Simulation summary

ZrSiO$_{4}$ [I4$_{1}$/amd], N–vacancy defect pair (NO–VO), charge 0, spin 1/2, about Cs symmetry, nucleus: Zr with 6 O at 2.07 to 2.27 Å and 1 N at 2.12 Å, 3.06 Å from the atom with the most spin
functional: DD-PBE0 on HSE06 geometries
remark: this charge is never the stable one; the isotropic part is numerically unsure by about 3 MHz; the isotropic part lacks core polarization
isotropic ⁹¹Zr hyperfine coupling a: 13.4 MHz

w-AlN, Be–vacancy defect pair (BeAl–VN), M$_{tot}$ = 1 μ_B at q = +1, M$_{tot}$ = 0 μ_B at q = 0
functional: HISS
mass-weighted displacement ΔQ between the charge states (+1/0): 2.41 amu^½ Å
largest displacement of an atom between the charge states (+1/0): 0.35 Å

amorphous In-Zn oxide (In:Zn = 1:2), In atom (bonded to 6 O; 3.88 Å from the defect) at an O vacancy holding one H (charge -1; as H on metal; the missing O was bonded to 3 In and 2 Zn; nearest metals In at 1.8 Å, Zn at 2.1 Å, In at 2.3 Å, In at 2.8 Å and Zn at 2.9 Å)
functional: DFT-r2SCAN
remark: such values missed their lab check, which had only other elements; a learned potential made the glass; it may ionize in a larger cell; metals trap two of the electrons, and in HSE06 such forms are almost never as stable as charge +1
quadrupole coupling C_Q of ¹¹⁵In: -175 MHz
field-gradient asymmetry η: 0.44

amorphous InGaZnO_x (In/Ga/Zn molar ratio 3/1/1), In atom (bonded to 6 O; 3.44 Å from the defect) at an O vacancy holding one H (charge +1; as H on metal; the missing O was bonded to 1 In and 2 Ga; nearest metals Ga at 1.9 Å, Ga at 2.2 Å, In at 2.8 Å, In at 3.4 Å and In at 3.5 Å)
functional: DFT-r2SCAN
remark: such values missed their lab check, which had only other elements; a learned potential made the glass
quadrupole coupling C_Q of ¹¹⁵In: -296 MHz
field-gradient asymmetry η: 0.32

GeSe in the amorphous state, reaction Ge-Ge + H2 → Ge-H + H-Ge of one molecule with one Ge-Ge bond, at one 2.7 Å bond picked for a low transition state, with the attacked Ge bonded to 3 Se and 1 Ge, and the leaving Ge to 2 Se and 2 Ge at angles of 101°, 113° and 127° to the bond, with the molecule beside it, before it reacts
functional: r2SCAN+rVV10
remark: a learned potential made the glass; other bonds change too
Bader charge of the attacked Ge: 0.70 e
Bader charge of the leaving Ge: 0.54 e
Bader charge of the molecule's attacking H: 0.01 e
Bader charge of the transferred H: -0.06 e

extra O atom at an interstitial site near the amorphous HfO$_{2}$/amorphous InGaZnO$_{4}$ interface, layer: amorphous HfO$_{2}$, distance from interface 2: 5.5 Å, bonded atoms: 2 Hf + 1 O (charge +2), 3 Hf (charge -2)
functional: TASK
remark: one site in one model; a metastable level in HSE06; the defect moves or rebonds away from this site; its depth differs with its charge; the same calculation in HSE06 missed its lab check
transition level above valence band of amorphous InGaZnO4 (0/-1): 1.47 eV

WSi$_{2}$ [I4/mmm], S bound to the Si vacancy
functional: r2SCAN+rVV10 on rescaled r2SCAN geometries
remark: not checked against measurements
log10 of the vacancies per host atom needed to trap half of the S (100 °C): -97.8
log10 of the vacancies per host atom needed to trap half of the S (400 °C): -54.4
log10 of the vacancies per host atom needed to trap half of the S (800 °C): -34.3

alpha-cristobalite SiO$_{2}$ (101) surface carrying 4.9 × 10¹⁴ single silanols/cm², band of the Si-O stretch of OH bonded to Hf and Si (one mode per cell) at the reacting site after the step Hf-O-H* + InMe3 → Hf-O-InMe2* + CH4 (earlier: HfCl4 binds at O-H and loses Cl as HCl, then H2O replaces the grafted group's Cl with OH, releasing HCl (three times)), cell covering 1.6 square nanometres
functional: DFT-PBEsol
remark: the product may have lower forms
mean length of the stretching bonds: 1.672 Å

periclase (MgO), B–Li defect pair (BMg–LiMg), charge 0, Cs symmetry, local vibrational mode: the 2nd highest of 4
functional: HSE06 at r2SCAN's lattice
remark: its lab check passed, but had no case like this
harmonic wavenumber: 1126 cm-1

Hf$_{0.75}$Zr$_{0.25}$O$_{2}$ in the tetragonal P42/nmc structure with Mg replacing 3.12% of the cations, charge-balanced by vacancies on 1.56% of the O sites, fully relaxed Hf$_{23}$Zr$_{8}$MgO$_{63}$ supercell, one special quasi-random structure
functional: r2SCAN+rVV10
volume per cation site: 33.01 Å³

pristine Cu(110), ordered monolayer of the carboxylic acid C11H5F17O2 (R-COOH → RCOO* + ½ H2, R = 1H,1H,2H,2H-perfluorodecyl), molecular coverage 3.72 nm⁻², 2 per periodic cell
functional: BEEF-vdW on rev-vdW-DF2 geometries
remark: not checked against measurements
work function of the uncoated surface: 4.65 eV

P on Si's site with added H near the interface of HfO2 on Si(001), 8.5 Å into the Si from interface 1, the upper (001) face of Si against HfO2
functional: DFT-r2SCAN
remark: one site in one model; the passivant doesn't stay bonded at the defect; not checked against measurements
binding energy (positive if bound) relative to a free H atom (Fermi level at the VBM of Si): 0.90 eV
binding energy (positive if bound) relative to a free H atom (Fermi level at mid-gap of Si): 1.20 eV
binding energy (positive if bound) relative to a free H atom (Fermi level at the CBM of Si): 1.58 eV